At the vdW-DF2 level, intermetallic TiNbZnSn (Pmmm) shows an average DOS within approximately ±0.4 eV of the Fermi level of 0.547 states/eV per atom.
At the TM level, a neutral Ti-on-Pd antisite defect (next to 10 Pd and 2 Ti) in intermetallic TiPd7 (Fm-3m) (32-atom cell) shows an average DOS within approximately ±0.4 eV of the Fermi level of 0.883 states/eV per atom.
According to r2SCAN+rVV10, intermetallic Mg3Zr4 (P63/m) has an average DOS within approximately ±0.4 eV of the Fermi level of 0.813 states/eV per atom.
According to r2SCAN+SOC, a neutral vacancy on the La sublattice in intermetallic LaZn4 (Cmcm) (30-atom cell) has an average DOS within approximately ±0.4 eV of the Fermi level of 0.566 states/eV per atom.
At the AM05 level, substitutional Ge on the As site (site 2 of 4) in Mn4As6S3 (R3m) (1 in 12) shows an average DOS within approximately ±0.4 eV of the Fermi level of 0.479 states/eV per atom.
According to PBEsol+SOC, L21 ZrCo2Al has an average DOS within approximately ±0.4 eV of the Fermi level of 0.605 states/eV per atom, a largest single-site spin moment (m_max) of 0.556 μ_B and a highest atom-resolved orbital moment mL in absolute value of 0.017 μ_B.
According to r²SCAN, a neutral vacancy on the N sublattice (site 3 of 4) in Zr7TaC4N4 (Pm) (32-atom cell) has an average DOS within approximately ±0.4 eV of the Fermi level of 0.300 states/eV per atom.
At the r²SCAN level, a neutral vacancy on the Zn sublattice in intermetallic YSc2Zn (P4/mmm) (32-atom cell) shows an average DOS within approximately ±0.4 eV of the Fermi level of 1.242 states/eV per atom.
At the LDA level, the potassium scandium tantalum oxide K3ScTa2O9 (P-3m1) shows an average DOS within approximately ±0.4 eV of the Fermi level of 0.535 states/eV per atom.
According to optB88-vdW, a neutral Si-on-Sn antisite defect (site 2 of 4) in Sn4SiGe5 (Cm) (30-atom cell) has an average DOS within approximately ±0.4 eV of the Fermi level of 0.108 states/eV per atom.
According to vdW-DF3-opt2, intermetallic ZrPdSn (Pnma) has an average DOS within approximately ±0.4 eV of the Fermi level of 0.675 states/eV per atom.
According to MGGAC, substitutional Ni on the Cu site in intermetallic Rh4CuAl3 (Pmmm) (1 in 4) has an average DOS within approximately ±0.4 eV of the Fermi level of 0.413 states/eV per atom.
According to HSE06, a neutral O interstitial defect in intermetallic MnCoPd6 (P4/mmm) (32-atom cell) has an average DOS within approximately ±0.4 eV of the Fermi level of 0.450 states/eV per atom, a near-EF spin polarization of -42.29 % and a largest single-site spin moment (m_max) of 4.392 μ_B.
According to HISS, intermetallic IrAl3 (P63/mmc) has an average DOS within approximately ±0.4 eV of the Fermi level of 0.159 states/eV per atom.
At the optB88-vdW level, the zirconium tantalum germanide Zr2TaGe2 (P4/mbm) shows an average DOS within approximately ±0.4 eV of the Fermi level of 0.513 states/eV per atom.
According to r2SCAN+SOC, Ba substituting for La in SrLaAuIn (F-43m) (1 in 8) has an average DOS within approximately ±0.4 eV of the Fermi level of 0.642 states/eV per atom.
At the r2SCAN+D3(BJ) level, intermetallic TiAl3 (I4/mmm) shows an average DOS within approximately ±0.4 eV of the Fermi level of 0.349 states/eV per atom.
According to optB88-vdW, intermetallic Ta2Mo (P4/mmm) has an average DOS within approximately ±0.4 eV of the Fermi level of 0.954 states/eV per atom.
At the PBEsol level, the strontium molybdenum fluoride SrMoF6 (Fm-3m) (remark: doubtful: the average over energy may be far from the value at the Fermi level itself, and can even change the other way) shows an average DOS within approximately ±0.4 eV of the Fermi level of 0.516 states/eV per atom.
According to r²SCAN, intermetallic Zr2Ag3 (I4/mmm) has an average DOS within approximately ±0.4 eV of the Fermi level of 0.453 states/eV per atom.
According to MS-PBEl, Nb14VPt (P4/mmm) has an average DOS within approximately ±0.4 eV of the Fermi level of 1.077 states/eV per atom.
At the LDA level, a neutral Ta-on-Cu antisite defect in intermetallic Ta3Cu (Pm-3n) (32-atom cell) shows an average DOS within approximately ±0.4 eV of the Fermi level of 0.996 states/eV per atom.
According to PBEsol, Zr substituting for V (next to 3 Ge and 7 Si) in V2Mo2Ge3Si5 (Amm2) (1 in 6) has an average DOS within approximately ±0.4 eV of the Fermi level of 0.350 states/eV per atom.
At the HSE06 level, substitutional Zn on the Si site (next to 3 Co, 5 Sc and 1 Si) in scandium cobalt silicide Sc3Co2Si3 (Cmcm) (1 in 18) shows an average DOS within approximately ±0.4 eV of the Fermi level of 0.391 states/eV per atom.